Calculated properties

hexagonal mercuric oxide, +4.5% (11-20) biaxial strain, out-of-plane dimension fixed by BLYP+D3 → min. optical phonon freq. at Γ (imag. as negative) 43.84 cm^-1